MoNi (P4/mmm) | WC | in-plane ρλ product: 4.923 10⁻¹⁶ Ω m² | ρ0λ along c: 7.533 10⁻¹⁶ Ω m²
WMoCSi (P3m1) | DFT (PBEsol) | in-plane ρλ product: 19.09 10⁻¹⁶ Ω m² | ρ0λ along c: 11.25 10⁻¹⁶ Ω m²
rhodium ditelluride (RhTe2) (P-3m1), on the lattice of CoTe2 | rev-vdW-DF2 | in-plane ρλ product: 10.30 10⁻¹⁶ Ω m² | ρ0λ along c: 15.88 10⁻¹⁶ Ω m²
anti-CdI2-type dititanium oxide (P-3m1) | DFT (PBE) | in-plane ρλ product: 21.70 10⁻¹⁶ Ω m² | ρ0λ along c: 10.50 10⁻¹⁶ Ω m²
dititanium nitride (Ti2N) (P-3m1), on the lattice of Ti2O | DFT (PBEsol) | in-plane ρλ product: 8.041 10⁻¹⁶ Ω m² | ρ0λ along c: 6.901 10⁻¹⁶ Ω m²
tetra-auricupride (CuAu), at 4.5 GPa | DFT (PBE) | in-plane ρλ product: 7.905 10⁻¹⁶ Ω m² | ρ0λ along c: 8.966 10⁻¹⁶ Ω m²
sudburyite (palladium antimonide) (P6_3/mmc) | DFT (PBEsol) | in-plane ρλ product: 10.07 10⁻¹⁶ Ω m² | ρ0λ along c: 10.31 10⁻¹⁶ Ω m²
tetragonal cesium superoxide, at 1 GPa | DFT (PBE) | in-plane ρλ product: 23.52 10⁻¹⁶ Ω m² | ρ0λ along c: 8.324 10⁻¹⁶ Ω m²
Al2RuCo (P4/mmm) | DFT (PBEsol) | in-plane ρλ product: 9.531 10⁻¹⁶ Ω m² | ρ0λ along c: 10.30 10⁻¹⁶ Ω m² | VRH Poisson's ratio: 0.258 | longitudinal sound velocity vl (polycrystalline): 7.062 km s⁻¹ | S-wave velocity of the polycrystalline material: 4.036 km s⁻¹ | Debye temperature from elastic constants: 578.5 K
AlNiCoTi (P4mm) | DFT (PBEsol) | in-plane ρλ product: 10.40 10⁻¹⁶ Ω m² | ρ0λ along c: 6.662 10⁻¹⁶ Ω m²
1T-TiLiSe2 | DFT (PBEsol) | in-plane ρλ product: 11.71 10⁻¹⁶ Ω m² | ρ0λ along c: 40.76 10⁻¹⁶ Ω m²
Co2AgTa (P4/mmm), on the lattice of TaRuCo2 | DFT (PBEsol) | in-plane ρλ product: 33.07 10⁻¹⁶ Ω m² | ρ0λ along c: 28.71 10⁻¹⁶ Ω m²
NbHfCN (P3m1) | DFT (PBE) | in-plane ρλ product: 38.50 10⁻¹⁶ Ω m² | ρ0λ along c: 16.55 10⁻¹⁶ Ω m²
B11 ZrAg (P4/nmm) | DFT (PBEsol) | in-plane ρλ product: 11.70 10⁻¹⁶ Ω m² | ρ0λ along c: 15.41 10⁻¹⁶ Ω m²
hcp K (P63/mmc) | DFT (PBEsol) | in-plane ρλ product: 21.71 10⁻¹⁶ Ω m² | ρ0λ along c: 21.74 10⁻¹⁶ Ω m² | energy relative to the body-centred cubic (bcc) structure: 2.11 meV/atom
Cu3Pt (R-3m) | DFT (PBEsol) | in-plane ρλ product: 7.207 10⁻¹⁶ Ω m² | ρ0λ along c: 11.10 10⁻¹⁶ Ω m²
ordered TaAs0.5P0.5 (P-6m2) | DFT (PBEsol) | in-plane ρλ product: 69.87 10⁻¹⁶ Ω m² | ρ0λ along c: 40.04 10⁻¹⁶ Ω m² | VRH Poisson's ratio: 0.243 | longitudinal sound velocity vl (polycrystalline): 5.553 km s⁻¹ | S-wave velocity of the polycrystalline material: 3.234 km s⁻¹ | Debye temperature from elastic constants: 421.6 K
hcp rhenium | vdW-DF-C09 | in-plane ρλ product: 6.724 10⁻¹⁶ Ω m² | ρ0λ along c: 4.429 10⁻¹⁶ Ω m²
1T-NiTe2 (P-3m1) | rev-vdW-DF2 | in-plane ρλ product: 12.30 10⁻¹⁶ Ω m² | ρ0λ along c: 12.61 10⁻¹⁶ Ω m²
WSi (P-6m2) | DFT (PBE) | in-plane ρλ product: 21.59 10⁻¹⁶ Ω m² | ρ0λ along c: 13.91 10⁻¹⁶ Ω m²
hcp yttrium | DFT-LDA | in-plane ρλ product: 12.61 10⁻¹⁶ Ω m² | ρ0λ along c: 5.648 10⁻¹⁶ Ω m²
PdHf2 (I4/mmm) | DFT (PBEsol) | in-plane ρλ product: 12.08 10⁻¹⁶ Ω m² | ρ0λ along c: 12.15 10⁻¹⁶ Ω m²
3R-NbS2 (R3m) | PBE+D3(BJ) | in-plane ρλ product: 10.46 10⁻¹⁶ Ω m²
RhNb (P4/mmm) | DFT-LDA | in-plane ρλ product: 5.664 10⁻¹⁶ Ω m² | ρ0λ along c: 5.521 10⁻¹⁶ Ω m²
EuGe2-type calcium disilicide (P-3m1) | DFT-LDA | in-plane ρλ product: 24.17 10⁻¹⁶ Ω m² | ρ0λ along c: 43.38 10⁻¹⁶ Ω m²
Au2Sc (I4/mmm) | DFT (PBEsol) | in-plane ρλ product: 15.45 10⁻¹⁶ Ω m² | ρ0λ along c: 16.66 10⁻¹⁶ Ω m²
NiAs-type SnPt (P6_3/mmc) | DFT (PBEsol) | in-plane ρλ product: 8.485 10⁻¹⁶ Ω m² | ρ0λ along c: 16.23 10⁻¹⁶ Ω m²
hcp hafnium | DFT (PBEsol) | in-plane ρλ product: 15.12 10⁻¹⁶ Ω m² | ρ0λ along c: 11.32 10⁻¹⁶ Ω m²
Mo3Ti (R-3m) | DFT (PBEsol) | in-plane ρλ product: 7.757 10⁻¹⁶ Ω m² | ρ0λ along c: 5.101 10⁻¹⁶ Ω m²
SnCoCuBi (P3m1) | DFT (PBEsol) | in-plane ρλ product: 9.190 10⁻¹⁶ Ω m² | ρ0λ along c: 20.45 10⁻¹⁶ Ω m²
AlB2-type tantalum diboride, at 2 GPa | DFT (PBE) | in-plane ρλ product: 5.900 10⁻¹⁶ Ω m² | ρ0λ along c: 5.578 10⁻¹⁶ Ω m²
FeCo (P-6m2) | BLYP | in-plane ρλ product: 4.221 10⁻¹⁶ Ω m² | ρ0λ along c: 4.232 10⁻¹⁶ Ω m²